Calculated properties

## amorphous Ga-Zn-O with Ga:Zn = 1:5, Ga atom (bonded to 4 O at 1.79 to 1.93 Å), quenched structure 7, no defects
LAK on r2SCAN geometries results
remark: such values missed their lab check; a learned potential made the glass
C_Q(⁷¹Ga): -22.7 MHz

## substitutional N at the C site near the interface between SiO2 and the polar faces of 4H-SiC, 3.9 Å deep in 4H-SiC, interface 1, Si-face (0001) 4H-SiC/SiO2
hybrid DFT (HSE06) results
remark: one site in one model; shallow levels aren't counted
thermodynamically stable charge state over the entire 4H-SiC band gap: 1 e

## non-crystalline In–Ga–Zn oxide with [In]:[Ga]:[Zn] = 2:3:1, In atom (bonded to 6 O at 2.07 to 2.27 Å), quenched structure 3, no defects
r2SCAN with semicore states results
remark: such values missed their lab check, which had only other elements; a learned potential made the glass
¹¹⁵In NMR quadrupolar coupling parameter C_Q: 75 MHz

## otherwise bare (001) surface of tetragonal β-Mo2N-type W2N with adsorbed BCl3, non-dissociative adsorption, θ = 0.68 nm⁻²
r2SCAN+rVV10 results
remark: the surface is metastable, as it has a lower form
d_min(Cl_ads-W_surf): 2.48 Å
d_min(B_ads-W_surf): 2.29 Å
largest B-Cl bond length change upon adsorption: 0.308 Å

## ordered In0.5Al0.5P in P-4m2, No. 115, Ba-on-Al substitution (Ba_Al)
DFT (r2SCAN) results
Q_Bader(Ba), q = +2: 1.39 e
Q_Bader(Ba), q = -1: 1.32 e

## adlayer of tmeda on Al-terminated Ni2Al3(10-11), 1.21 nm² cell, tmeda: tetramethylethylenediamine
optB88-vdW//rev-vdW-DF2 results
remark: not checked against measurements
mean adsorption energy per adsorbate at 0.8 per nm² (negative values mean binding): -1.72 eV
mean adsorption energy per adsorbate at 1.7 per nm² (negative values mean binding): -1.47 eV
mean adsorption energy per adsorbate at 2.5 per nm² (negative values mean binding): -1.29 eV

## a-SiO2 (4.1 OH/nm²), O atom (in BHO; bonded to H and B; accepting an H bond from O, donating an H bond to O) of the adsorbed product of the step O-H* + O-B(OH)2* → (O)2B(OH)* + H2O (earlier: BCl3 binds at O-H and loses Cl as HCl, then H2O replaces the grafted group's Cl with OH, releasing HCl (twice)), adsorption density 0.69 nm⁻²
r2SCAN ΔSCF on r2SCAN+rVV10 geometries results
remark: not checked against measurements; one small patch, and a learned potential made the glass; the surface is metastable, as it has a lower form; the product may have lower forms
ΔBE(O 1s) vs. gas-phase H2O (reference O bonded to 2 H): -1.05 eV
ΔBE_initial(O 1s) vs. O bonded to 2 H in H2O(g): 0.86 eV
O 1s core-level shift minus its initial-state part, relative to O bonded to 2 H in gas-phase H2O: -1.91 eV

## amorphous In-Ga-Zn oxide (In:Ga:Zn = 5:1:6), O atom (neighbours Zn at 1.98 Å (which has 5 O), In at 2.01 Å (4 O), In at 2.04 Å (4 O); 3.12 Å from the defect) at an O vacancy holding one H (charge +1; as H on metal; the missing O was bonded to 2 In and 1 Ga; nearest metals Ga at 1.8 Å, In at 2.5 Å, In at 2.5 Å, Zn at 3.2 Å and In at 3.6 Å)
LAK ΔSCF on r2SCAN geometries results
remark: not checked against measurements; a learned potential made the glass; without the cell's charged background, about 0.2 eV higher per unit of positive charge
O 1s core-level binding energy shift relative to the O average in the defect-free film: 0.80 eV

## vapor-phase conversion of SiH(CH3)3 and GeH4 into SiH2(CH3)2 and GeH3CH3 by exchange of ligands
PBE0-D3(BJ)//ωB97X-D3(BJ) results
remark: not checked against measurements
H(products) − H(reactants) at 298 K: 17.7 kJ mol⁻¹

## amorphous In2O3, O atom (bonded to 3 In; 3.61 Å from the defect) at two interstitial H from a split H2 (charge 0; as one H on metal and a hydroxyl; the metals nearest to either H are In at 1.9 Å, In at 2.1 Å, In at 2.6 Å, In at 2.6 Å and In at 3.1 Å)
DFT (r2SCAN) results
remark: not checked against measurements; a learned potential made the glass; includes a lasting rearrangement of the glass; with the core hole its sign may differ
initial-state oxygen 1s core-electron binding energy minus its mean value in the film without defects: -0.46 eV
initial-state contribution to the O 1s binding energy shift, referenced to the same atom with no defect present: -0.15 eV

## gaseous BMe3(thf)⁺, doublet, cation of: trimethyl(tetrahydrofuran)boron
ωB97X-D3(BJ) results
charge on the B atom from Hirshfeld population analysis (HPA): 0.19 e
least positive methyl ligand charge (Hirshfeld): -0.01 e
most positive Hirshfeld ligand charge q(CH3): 0.21 e
Hirshfeld charge on the THF ligand: 0.61 e
Hirshfeld Nα − Nβ for the B atom: 0.12
lowest Hirshfeld spin population among the CH3 ligands: 0.06

## elemental silicon, C–Cl defect pair (C_Si–Cl_i), net magnetization 1 μB (q = 0), 0 μB (q = -1), metastable geometry for q = 0
DD-r2SCAN results
remark: it has rearranged away from the named sites; from an extrapolated curve; such barriers missed their lab check, and real ones can be far lower
Eb,p (classical, CC diagram, q = -1 before capture): 1.70 eV

## α-quartz GeO2 in P3121, vacancy of O next to interstitial H, charge -1, C2 symmetry, local vibrational mode: the highest of 4, mainly a stretch of O-H
PBEsol at r2SCAN's lattice results
remark: the structure may be metastable in r2SCAN
harmonic vibrational wavenumber: 3518 cm-1

## threefold-coordinated Ge atom with one dangling bond and three Ge neighbours, near the interface between GeO2 and Ge(001), 1.5 Å into the Ge from interface 2, total charge 0, reaction: Ge• + H2O → Ge-OH + H
DFT (r2SCAN) results
remark: one path at one site in one model; the end is hardly a minimum; not checked against measurements
energy of the final state relative to the initial state: 1.62 eV

## amorphous In-Ga-O with In:Ga = 2:1, In atom (bonded to 5 O at 2.08 to 2.27 Å), quenched structure 7, no defects
LAK on r2SCAN geometries results
remark: such values missed their lab check, which had only other elements; a learned potential made the glass
¹¹⁵In NMR quadrupolar coupling parameter C_Q: -143 MHz

## P ingress at the Si-terminated (10-12) face of NbSi2, 1.0 P/nm², most stable site at depth ≤ 2.15 Å → most stable site at 2.15–4.3 Å depth
r2SCAN+rVV10 on rescaled rev-vdW-DF2 geometries results
remark: not checked against measurements; a host atom moved far off its site; metastable, as a structure with a displaced host atom lies over 1 eV lower; the saddle leads to a state with a displaced host atom; not the effective barrier, as the route passes a lower minimum that would trap the atom
energy of the saddle point relative to the starting site, without zero-point energy: 0.17 eV

## amorphous In-Zn-O with In:Zn = 5:1, In atom (bonded to 5 O and 1 H; to 6 O without the defect; 1.91 Å from the defect) at an O vacancy holding two H (charge +2; as one H on metal and a hydroxyl; the missing O was bonded to 2 In and 1 Zn; nearest metals Zn at 1.9 Å, In at 2.3 Å, In at 2.5 Å, Zn at 2.7 Å and In at 3.4 Å)
DFT (r2SCAN) results
remark: not checked against measurements; a learned potential made the glass; without the cell's charged background, about 0.2 eV higher per unit of positive charge; with the core hole its sign may differ
initial-state indium 1s core-electron binding energy minus its mean value in the film without defects: 0.24 eV
initial-state contribution to the In 1s binding energy shift, referenced to the same atom with no defect present: 0.18 eV

## amorphous Ga-Zn-O with Ga:Zn = 5:1, O atom (bonded to 1 Ga and 2 Zn; 3.56 Å from the defect) at interstitial H (charge +1; as a hydroxyl; nearest metals Ga at 2.3 Å, Zn at 2.3 Å, Ga at 2.6 Å, Ga at 2.7 Å and Ga at 2.8 Å)
DFT (r2SCAN) results
remark: such values missed their lab check; a learned potential made the glass; includes a lasting rearrangement of the glass
¹⁷O quadrupolar coupling constant C_Q: 4.74 MHz
EFG asymmetry parameter η: 0.15

## AlCpI2 adsorbed on Al/Cu-terminated η2-CuAl(001) (axes b < c < a)
detailed balance with unit sticking on optB88-vdW//rev-vdW-DF2 results
remark: the same calculation in rev-vdW-DF2 missed its lab check on binding energies; an adsorbate's ring lies on the surface, and has nearly left its metal
log10 of the thermal desorption rate constant k_des in s⁻¹ at 200 °C: -11.0
log10 of the thermal desorption rate constant k_des in s⁻¹ at 300 °C: -5.7
log10 of the thermal desorption rate constant k_des in s⁻¹ at 400 °C: -2.1

## hydroxylated α-Al2O3(0001), with 15.3 bridging OH per nm², band of the bend of CH bonded to two C and Ru (mixed with the C-C stretch of CH bonded to two C and Ru; the 4th highest in wavenumber of 7 such; 2 modes per cell) at the reacting site after the step Ru(chd)(CO)3 → Ru(chd)(CO)2* + CO (chd = 1,3-cyclohexadiene), 1.4 nm² cell
r2SCAN+rVV10 results
remark: such values missed their lab check in r2SCAN+rVV10; the product may have lower forms
harmonic freq. (intensity-weighted avg.): 1106 cm-1

## ZrSi2 in Cmcm, Cd migration by the interstitial mechanism, axes c < a < b
DFT (r2SCAN) results
QB(Cd, TS) from Bader charge analysis: -0.38 e
magnetic moment of Cd at the transition state: 0 Bohr magnetons
relaxation volume at the saddle point: 26.2 Å3
minimum Cd-Si distance at the transition state: 2.40 Å
minimum Cd-Zr distance at the transition state: 2.88 Å

## RuAl(110) with 1.0 fluorine atoms per square nanometre on the terrace, etch step *RuF + *F → RuF2(g) (the Ru is an adatom, and takes F from the terrace), 1.00 nm^2 surface supercell
r2SCAN+rVV10 results
remark: r2SCAN+rVV10's magnetism here may be an artefact
ruthenium-fluorine distance in the transition-state geometry, for the bond that forms: 1.91 Å
Ru-F distance at the transition state, a bond that the reaction breaks, shorter of two: 3.95 Å
Ru–F distance at the saddle point, longer of two bonds broken by the reaction: 3.95 Å
lower bound on the imaginary frequency of the first-order saddle point: 69 cm-1

## zinc monoxide, C-on-O substitution (C_O), net magnetization 1 μB (q = +3), 0 μB (q = +2), metastable geometry for q = +3
DFT (r2SCAN) results
remark: one charge is never the lowest (negative U); such values missed their lab check
reorganization energy in charge state +3, from the optimized geometry of charge state +2: 0.77 eV
mean number of phonons emitted (Huang–Rhys factor) on relaxing in charge state +3 from the charge +2 geometry: 54
accepting-mode phonon energy ħΩ for charge state +3, along the +3/+2 configuration coordinate: 11 meV
reorganization energy in charge state +2, from the optimized geometry of charge state +3: 0.84 eV
mean number of phonons emitted (Huang–Rhys factor) on relaxing in charge state +2 from the charge +3 geometry: 46
accepting-mode phonon energy ħΩ for charge state +2, along the +3/+2 configuration coordinate: 14 meV

## second intermediate in the aqueous cleavage of the Si-Si bond of SiF3-SiH2CH3 (a cluster model of carbon-doped silicon) by OH⁻, 3 further explicit waters, etchant at 1 mol/L, associative path; at this point: with the bond broken and a new group on the center
B3LYP-D4/C-PCM results
Si–Si(leaving group) distance: 4.201 Å
Si–O bond distance (new bond): 1.576 Å
new bond–leaving group bond angle: 80 degrees